Calculated properties

thermal ALD of NiSi on Ni/Si-terminated NiSi(111) from NiCp2, then SiH2Cl2, doses: 10 Pa for 2 s then 100 Pa for 10 s, with 5 s purges
functional: a mean-field microkinetic model on rev-vdW-DF2 (worse than guessing on published processes)
remark: this model missed its lab check; the model has no sink for the precursor's carbon, so any that stays limits growth; some by-products' volatility is assumed; no growth of NiSi, with solid C favoured; that may be false, as this functional puts deposition too far uphill; not yet steady
net Ni growth per cycle (200 °C): 0.00 atoms/nm²
net Si growth per cycle (200 °C): 0.00 atoms/nm²
net Ni growth per cycle (300 °C): 0.00 atoms/nm²
net Si growth per cycle (300 °C): 0.0055 atoms/nm²
net Ni growth per cycle (400 °C): 0.00 atoms/nm²
net Si growth per cycle (400 °C): 0.033 atoms/nm²